Calculated properties

[DFT (r2SCAN)] Sc4PdGe3 (scandium palladium germanide) (Pmm2) (remark: metallic, and in good metals electrons carry most of the heat): bulk/shear modulus ratio = 2.09, P-wave velocity VP = 5.45 km/s, transverse wave speed cT = 2.95 km/s, Debye sound velocity vD = 3.29 km/s, characteristic Debye temperature Θ = 366 K, κph,min = 0.88 W/(m K)
[DFT (r2SCAN)] CaAu4Zn2Ga (R-3m) (remark: metallic, and in good metals electrons carry most of the heat): bulk/shear modulus ratio = 5.96, P-wave velocity VP = 2.92 km/s, transverse wave speed cT = 1.08 km/s, Debye sound velocity vD = 1.23 km/s, characteristic Debye temperature Θ = 138 K, κph,min = 0.40 W/(m K)
[DFT (r2SCAN)] Sc2Se3 (scandium selenide) (R-3): bulk/shear modulus ratio = 1.59, P-wave velocity VP = 4.76 km/s, transverse wave speed cT = 2.78 km/s, Debye sound velocity vD = 3.09 km/s, characteristic Debye temperature Θ = 316 K, κph,min = 0.68 W/(m K)
[DFT (r2SCAN)] Sc6Ga2ON (Fm-3m) (remark: metallic, and in good metals electrons carry most of the heat): bulk/shear modulus ratio = 1.34, P-wave velocity VP = 7.21 km/s, transverse wave speed cT = 4.41 km/s, Debye sound velocity vD = 4.87 km/s, characteristic Debye temperature Θ = 570 K, κph,min = 1.4 W/(m K)